the reaction MoCp2Cl2* → Mo(cyclo[CCHCHCHCH])CpCl2* + H* on Mo(110) precovered with 9.1 CO per nm², 1.75 nm² cell by rev-vdW-DF2 (remark: this method missed its lab check on clean surfaces' barriers; an adsorbed state may be short-lived) -> activation barrier from the adsorbed reactant 1.13 eV
amorphous Al$_{2}$O$_{3}$ with an areal fluorine density of 7.2 atoms/nm², etch step *AlF2 + HF(g) → *AlF2-F + H (on 1 O) (HF splitting its H-F bond), Al site starting with two Al–F bonds (1.65, 1.72 Å) and two Al–O bonds (1.79, 1.82 Å), 1.11 nm² periodic cell by r2SCAN+rVV10 (remark: not checked against measurements; a higher saddle may lie on the way; a lower path may exist; one patch of a glass that a learned potential made; one site of one small amorphous model; the surface is metastable, as it has a lower form) -> activation barrier (from the adsorbed state) 0.91 eV, transition-state energy (relative to the separated reactants) -0.10 eV, reverse barrier 1.00 eV
saddle point for the gas-phase HfH$_{2}$(CH$_{3}$O)$_{2}$ + SiH$_{4}$ → HfH$_{3}$(CH$_{3}$O) + SiH$_{3}$OCH$_{3}$ ligand-exchange reaction, on the singlet potential energy surface by ωB97X-D3(BJ) -> Hf-O distance (breaking bond) 2.10 Å, Hf-O Mayer bond order (breaking bond) 0.53, Si-H distance (breaking bond) 1.64 Å, Si-H Mayer bond order (breaking bond) 0.58, Hf-H distance (forming bond) 2.01 Å, Hf-H Mayer bond order (forming bond) 0.36
HF-induced Si–H bond breaking in the silicon model cluster SiH(SiH$_{3}$)$_{2}$–H in water, adduct-free direct alternative to the lowest reaction path identified, at 1 M etchant with 2 more explicit waters by PBE0-D3(BJ)/SMD//B3LYP-D4 (remark: this method missed its lab check) -> Gibbs energy barrier at 25 °C (largest rise from the reactants or any minimum reached first) 120.4 kJ/mol
pristine C54 TiSi$_{2}$(001), C atom (bonded to 3 H and C; one of 4 alike) of intact adsorbed Si(OEt)4, coverage 0.64 × 10¹⁴ cm⁻² by r2SCAN+rVV10 (remark: the thin slab distorts; the surface is metastable, as it has a lower form) -> bond length C-H 1.09 Å, bond length C-C 1.51 Å, height above the adsorbate-free surface's top heavy atom 3.6 Å
reaction SiH3N(CH3)2* → N(CH3)2* + SiH3* on Si-terminated NbSi2(10-12) precovered with 3.9 N(CH3)2 per nm², cell cross-section 1.53 nm^2 by harmonic transition-state theory on optB88-vdW//rev-vdW-DF2 (remark: the same calculation in rev-vdW-DF2 missed its lab check on clean surfaces' barriers; the layer rearranges into a higher form than its reference, and a lower one may exist; the barrier may be far too high, as the top wasn't joined to the reactant; a lower path, on which other bonds change too, may exist; no saddle, as the path falls straight to the products; may be too fast, as any rise to the separated fragments isn't counted) -> log10 of the reaction probability per collision from the gas (300 °C, if the layer doesn't block it) -15.1
amorphous indium gallium oxide with an atomic In:Ga ratio of 1:2, Ga atom (bonded to 5 O; 3.33 Å from the defect) at interstitial H (charge +1; as a hydroxyl; nearest metals Ga at 2.4 Å, Ga at 2.5 Å, In at 3.0 Å, Ga at 3.2 Å and Ga at 3.3 Å) by r²SCAN (remark: such values missed their lab check; a learned potential made the glass; includes a lasting rearrangement of the glass) -> quadrupole coupling C_Q of ⁷¹Ga 16.8 MHz, field-gradient asymmetry η 0.57
C on Si's site with added H near the interface of pseudomorphic Si0.75Ge0.25 on Si(001), 3.4 Å into the Si0.75Ge0.25 from interface 1 by HSE (remark: one site in one model; shallow levels aren't counted) -> stable charge with the Fermi level at the VBM of Si0.75Ge0.25 0.00 e, stable charge with the Fermi level at the CBM of Si0.75Ge0.25 -1 e
individual H atom on the (211) surface of W by transition-state theory on RPBE with PBEsol's prefactor (remark: the same calculation in r2SCAN+rVV10 missed its lab check on barriers) -> rate per path of hopping in the easiest direction (25 °C) 260 s⁻¹, rate per path of hopping in the easiest direction (100 °C) 38000 s⁻¹, rate per path of hopping in the easiest direction (250 °C) 1.1e+07 s⁻¹, rate per path of hopping in the easiest direction (400 °C) 2.8e+08 s⁻¹
an extra Ru atom in amorphous Y2O3, charge +3, mean over cells' lowest sites by r²SCAN (remark: this method missed its lab check; a learned potential made the glass) -> distance from Ru to its nearest atom 1.88 Å
the aqueous cleavage of the Sn-O bond of Sn(OH)3-OSn(OH)3 (a cluster model of SnO2) by acid hydrolysis with H3O⁺, 3 further explicit waters, etchant at 1 mol/L, hydrolysis by r2SCAN-D4/SMD//B3LYP-D4 (remark: this method missed its lab check; the change with temperature is unreliable; the metal has fewer neighbors than in many solids, so may react far more easily than its film; the metal may hold too few waters; ωB97M-V's barriers on metals are below measured ones; forms with a further bridge, which can be much lower, were left out) -> log10 of the Eyring rate per bond in s⁻¹ (80 °C, 1 mol/L of etchant) 6.1, log10 of the Eyring rate per bond in s⁻¹ (160 °C, 1 mol/L of etchant) 7.2
amorphous In-Ga oxide (In:Ga = 1:5), H atom (neighbours Ga at 1.60 Å (which has 4 O), Ga at 1.94 Å (4 O); nearest O at 2.30 and 2.37 Å) at an O vacancy with one H 4.1 Å away (charge +1; as H on metal; the missing O was bonded to 3 Ga; the metals nearest to the vacant site are Ga at 2.2 Å, Ga at 2.6 Å, Ga at 2.9 Å, Ga at 3.1 Å and Ga at 3.1 Å) by LAK on r2SCAN geometries (remark: such values missed their lab check, which had only other elements; a learned potential made the glass) -> quadrupole coupling C_Q of ²H 0.062 MHz, field-gradient asymmetry η 0.68
wurtzite AlN [P63mc], B on Al's site next to O on N's site, charge 0, spin 1/2, about Cs symmetry, nucleus: Al with 4 N at 1.87 to 1.92 Å, 3.09 Å from the atom with the most spin, mean of 2 alike by PBEsol on HSE06 geometries (remark: the isotropic part lacks core polarization) -> isotropic ²⁷Al hyperfine coupling a 19.1 MHz, axial ²⁷Al hyperfine coupling b (A∥ = a + 2b) 1.14 MHz
CH$_{2}$OH adsorbate on the Al/Ru-terminated RuAl(110) facet by optB88-vdW//rev-vdW-DF2 (remark: the same calculation in rev-vdW-DF2 missed its lab check) -> formation energy (against CH4(g), H2O(g) and H2(g)) 0.95 eV
monoclinic ZrO2 [P21/c], C on O's site next to Ga on Zr's site, charge +1, at a 3-fold site of O, C1 symmetry, local vibrational mode: the highest of 2 by RPBE at r2SCAN's lattice (remark: its lab check passed, but had no case like this; the structure may be metastable in r2SCAN) -> harmonic wavenumber 984 cm-1
a single Ga adatom on bare tetragonal W2N(001), of the β-Mo2N type by RPBE (remark: the same calculation in r2SCAN+rVV10 missed its lab check on barriers; the surface is metastable, as it has a lower form) -> hopping diffusion barrier in the easiest direction 0.840 eV
interstitial H near the interface of SiO2 on GaN(1-100), 3.3 Å into the amorphous SiO2 from interface 1, bonded to 1 O at charge +1, bonded to 1 Si at charge -1 by HSE (remark: one site in one model; one charge is only metastable; its depth differs with its charge; this method missed its lab check) -> transition level above valence band of GaN (+1/0) 4.87 eV, transition level below conduction band of GaN (+1/0) -1.66 eV, transition level above valence band of amorphous SiO2 (+1/0) 5.87 eV, transition level below conduction band of amorphous SiO2 (+1/0) 1.60 eV, transition level above valence band of GaN (+1/-1) 3.24 eV, transition level below conduction band of GaN (+1/-1) -0.03 eV
elementary step CH$_{3}$CH(CH$_{3}$)OH* → CH$_{3}$CH(CH$_{3}$)O* + H* on the Ru(0001) surface precovered by 1.9 chd nm⁻², 1.59 nm² cell, chd: 1,3-cyclohexadiene by harmonic transition-state theory on rev-vdW-DF2 (remark: this method missed its lab check on clean surfaces' barriers; any barrier to entering the layer is left out; may be too fast, as any rise to the separated fragments isn't counted) -> log10 of the reaction probability per collision from the gas (300 °C, if the layer doesn't block it) -0.2
ordered Hf$_{0.5}$Zr$_{0.5}$O$_{2}$ [Pc], Si-N pair (SiHf–NO), polar orthorhombic phase, Hf and Zr in alternate (001) planes, charge +2, at a 4-fold site of O, C1 symmetry, local vibrational mode: the highest of 4, mainly a stretch of O-N by r²SCAN -> share of the mode's kinetic energy (on an O 1.37 Å from the defect's N) 0.51, share of the mode's kinetic energy (on the defect's N) 0.47
Pd2Si [P-62m], interstitial C, most stable site, C next to 2 Si and 3 Pd, C taken from CH4 with release of H2 by PBEsol on rescaled r2SCAN geometries (remark: not checked against measurements) -> solution energy (without zero-point energy) 3.89 eV, solution energy (with zero-point energy from r2SCAN) 3.33 eV
pre-reaction complex of the gas-phase protolysis ZrCl$_{4}$ + CH$_{3}$CH$_{2}$OH → Zr(CH$_{3}$CH$_{2}$O)Cl$_{3}$ + HCl, spin-zero state by PW6B95-D3(BJ)//ωB97X-D3(BJ) (remark: not checked against measurements) -> enthalpy at 298 K relative to the separated reactants -77.7 kJ/mol
C [Fd-3m], S on C's site next to S on C's site, in its lowest form at each charge by HSE -> lowest principal value of the elastic dipole (positive if it expands the crystal) (charge 0) 30.3 eV, middle principal value of the elastic dipole (positive if it expands the crystal) (charge 0) 30.3 eV, highest principal value of the elastic dipole (positive if it expands the crystal) (charge 0) 74.4 eV
amorphous SiO$_{2}$ with 4.1 OH/nm², band of the O-H stretch of hydrogen-bonded OH bonded to Si (one mode per cell) at the reacting site after the step O-H* + (O)2MoCl3* → (O)3MoCl2* + HCl (earlier: MoCl5 binds at O-H and loses Cl as HCl, then the grafted group loses Cl as HCl to another O-H), supercell cross-section 1.5 nm² by rev-vdW-DF2 (remark: such values missed their lab check in r2SCAN+rVV10; one small patch, and a learned potential made the glass; the product may have lower forms) -> harmonic wavenumber 3469 cm-1
Zr_Ta in TaSi$_{2}$(10$\bar{1}$2) (Si-terminated, site depth 1.2 Å) by rev-vdW-DF2 (remark: this method missed its lab check on pure metals) -> substitution energy (Zr taken from solid Zr, Ta returned to solid Ta) -0.63 eV, segregation energy (from the like site 4.2 Å deep, negative if this site is favored) -0.50 eV
initially bare ZrN(100), after replacing 2.4 N per nm² by 3 Cl each, removal of one surface atom as ZrCl(g), 0.84 nm^2 surface supercell by rev-vdW-DF2//r2SCAN+rVV10 (remark: not checked against measurements; an upper bound) -> removal energy (at the easiest site found, with any ligands taken from the surface) 8.17 eV
non-crystalline In–Ga–Zn oxide with [In]:[Ga]:[Zn] = 2:3:1, O atom (bonded to 1 Ga and 3 Zn; 3.33 Å from the defect) at an O vacancy with one H 2.5 Å away (charge -1; as H on metal; the missing O was bonded to 2 Ga and 1 Zn; the metals nearest to the vacant site are Ga at 1.4 Å, Zn at 1.6 Å, Ga at 2.9 Å, Ga at 3.4 Å and Zn at 3.4 Å) by r²SCAN (remark: such values missed their lab check; a learned potential made the glass; metals trap two of the electrons, and in HSE06 such forms are almost never as stable as charge +1) -> quadrupole coupling C_Q of ¹⁷O 2.30 MHz, field-gradient asymmetry η 0.58
short-circuited Mo(110)/Hf$_{0.5}$Zr$_{0.5}$O$_{2}$(001)/Mo(110) capacitor with a polar Pca2_1 film, 8 cation planes thick, ordered alloy, bcc Mo strained to fit the film, abrupt single-domain model, polarization counted from cubic fluorite, with 1/2 O added and 1/2 H added for each outermost cation at its top interface, polarized toward the top interface by TASK on r2SCAN+rVV10 geometries (remark: not checked against measurements) -> shift of the top interface's electron barrier from the stoichiometric interface's 0.03 eV
O vacancy near the SiO$_{2}$/Al$_{0.25}$Ga$_{0.75}$N interface, polar faces of Al$_{0.25}$Ga$_{0.75}$N, 5.9 Å into the amorphous SiO2 from interface 1, the metal face, (0001), of Al0.25Ga0.75N against SiO2, total charge 0, reaction: among the atoms of Si-Si + H2, a step that breaks H-H and forms Si-H and Si-H by r²SCAN (remark: one path at one site in one model; a more direct path may be much lower; may include a change elsewhere in the stack; not checked against measurements) -> energy of the transition state relative to the neutral site alone and H2 in the gas 1.74 eV
six-coordinate site of α-AlF$_{3}$(01$\bar{1}$2), reaction Al* + 3 F* + 3 Hhfac(g) → Al vacancy + Al(hfac)3(g) + 3 HF(g) at a top Al atom (originally bonded to 6 F), 1.92 nm^2 surface supercell by ωB97M-V//r2SCAN+rVV10 (remark: r2SCAN+rVV10 missed its lab check on which materials etch) -> overall reaction energy per atom removed 3.93 eV
monoclinic hafnium oxide, W-Sn pair (WHf–SnHf), charge -2, spin 1, about C1 symmetry, nucleus: Hf with 7 O at 2.06 to 2.26 Å, 3.39 Å from the atom with the most spin by HSE -> net spin on the atom (in its Voronoi cell) 0.004 electrons, net d spin on the atom (in its PAW sphere) 0.003 electrons
O vacancy with extra H near the As-terminated In$_{0.5}$Ga$_{0.5}$As(001)/Al$_{2}$O$_{3}$ interface, 2.8 Å into amorphous Al$_{2}$O$_{3}$ from interface 1, the upper As-terminated In$_{0.5}$Ga$_{0.5}$As(001) face against Al$_{2}$O$_{3}$ by HISS (remark: one site in one model; one charge is only metastable; the glass itself may hold the carrier; includes a wider rearrangement of the stack; the same calculation in HSE06 missed its lab check) -> transition level above valence band of In0.5Ga0.5As (+1/-1) 0.89 eV
wurtzite GaN [P63mc], Fe on Ga's site next to Sn on Ga's site, charge +1, spin 5/2, about Cs symmetry, nucleus: Sn with 4 N at 2.03 to 2.04 Å, part of the defect, 3.24 Å from the atom with the most spin by DD-PBE0 on HSE06 geometries (remark: the isotropic part lacks core polarization) -> isotropic ¹¹⁹Sn hyperfine coupling a -22.4 MHz, axial ¹¹⁹Sn hyperfine coupling b (A∥ = a + 2b) -2.32 MHz